We ran hybrid DFT (HSE06) on Al2SSe2 (space group I4_1md, #109) and found that its me* is 0.41 m0.
When CsRbK4I6 (space group C2/m) is calculated with DFT-LDA, the me* is 0.30 m0.
We ran MS-PBEl on Sr3PbTi2O9 (space group P-3m1) and found that its me* is 0.53 m0.
When GaSCl (space group Amm2) (+1.5% biaxial strain in the (001) plane, other dimensions held) is calculated with rev-vdW-DF2, the me* is 0.31 m0.
We ran DFT (PBEsol) on Cd5HgS3Te3 (space group Cm, #8) (remark: doubtful: the gap is so narrow that the bands may be inverted) and found that its me* is 0.04 m0.
When cesium hexabromotantalate(V) (space group C2/m, #12) is calculated with mBEEF (remark: doubtful), the me* is 1.71 m0.
We ran TASK on ordered AlAs0.2Sb0.8 (space group I-4, #82) (remark: doubtful) and found that its me* is 0.34 m0.
We ran DFT-LDA on LuWN3 (space group R3c, #161) and found that its me* is 0.54 m0.
In experiments on unstrained CuGaS2 (I-42d), the electron mass is 0.13 m_e (phase-shift-difference). When chalcopyrite copper gallium sulfide (ε_[100] = +0.75%, uniaxial) is calculated with hybrid DFT (HSE06), the me* is 0.20 m0.
When SiCl2F3I (space group Cmce, #64) (external pressure of 0.5 GPa) is calculated with r²SCAN+D3(BJ), the me* is 1.64 m0.
Experimentally, WO3 (P21/c) at ambient pressure has an electron mass of 0.9 m_e (298 K, approximate value). When cubic tungsten trioxide (external pressure of 10 GPa) is calculated with MS-B86bl (remark: doubtful), the me* is 0.24 m0.
When MgCd2Sn2O5 (space group Cm, #8) is calculated with HISS, the me* is 0.56 m0.
We ran GFN1-xTB (tight binding) on GeSi7 (space group Cm) (+1.6% biaxial strain in the (010) plane, other dimensions held) (remark: doubtful) and found that its me* is 0.34 m0.
When NaLi2AcBi2 (space group P-3m1, #164) is calculated with hybrid DFT (HSE06), the me* is 0.38 m0.
We ran DFT (r2SCAN) on YScCu2O4 (space group P-3m1) (-1.2% biaxial strain in the (0001) plane) and found that its me* is 0.96 m0.
When ordered Sc0.4In0.4Ga0.2N (space group R3m, #160) (external pressure of 20 GPa) is calculated with SCAN, the me* is 0.56 m0.
We ran DFT-LDA on C3H8ClNO4 (space group P2_1/c, #14) (external pressure of 3 GPa) and found that its me* is 1.37 m0.
When PbSnMg2Se4 (space group R3m, #160) is calculated with SG4 (remark: doubtful: the gap is so narrow that the bands may be inverted), the me* is 0.26 m0.
We ran v2-sregTM on Ba2CoZnO2S2 (space group P3m1, #156) (ε_biax = +3.6% in the (0001) plane) (remark: doubtful) and found that its me* is 2.76 m0.
When TlZnSbBr6 (space group P312, #149) (lattice fixed to that of TlCdSbBr6) is calculated with DFT (PBEsol) (remark: doubtful), the me* is 0.66 m0.
We ran rSCAN on RbAgPtF6 (space group P312) (remark: doubtful) and found that its me* is 5.39 m0.
We ran rVV10 on Sb4TeSe3Cl4 (space group P3m1, #156) (lattice fixed to that of Sb4TeSe3Br4) and found that its me* is 0.25 m0.
When NaHgSe (space group C2/m, #12) (ε_[001] = -1%, uniaxial) is calculated with DFT (r2SCAN), the me* is 0.35 m0.
We ran vdW-DF2 on Li3RhH6 (space group C2/m, #12) and found that its me* is 1.02 m0.
Experimentally, MoSe2 (P63/mmc) has an electron mass of 0.8 m_e (monolayer). We ran GFN1-xTB (tight binding) on molybdenum diselenide (space group P-6m2, #187) (remark: doubtful: it relaxed to a cell whose proportions differ from the given one's by over 8%) and found that its me* is 0.94 m0.
We ran hybrid DFT (HSE06) on CsScH2P2O8 (space group P2_1/c, #14) (+4.5% strain along [100], no Poisson relaxation) and found that its me* is 1.10 m0.
We ran HSE06+D3 on C8H10N2O6 (space group P1) and found that its me* is 5.05 m0.
In the lab, unstrained ZnTe (F-43m) shows an electron mass of 0.12 m_e (average weighted mass). We ran TASK on wurtzite ZnTe (space group P63mc) (-2.4% biaxial strain in the (10-10) plane) and found that its me* is 0.22 m0.
We ran TASK on C27H22N2O (space group P-1) and found that its me* is 3.20 m0.
We ran hybrid DFT (HSE06) on lead zirconate (space group Amm2, #38) (ε_[001] = +1.5%, uniaxial) and found that its me* is 0.35 m0.
We ran hybrid DFT (HSE06) on MgGa2Se2S2 (space group C2, #5) (lattice fixed to that of MgAl2Se2S2) and found that its me* is 0.20 m0.
When InAl2B2As5 (space group P1, #1) (P1-type order, 63% pairs of dissimilar atoms) is calculated with DFT (PBEsol), the me* is 0.37 m0.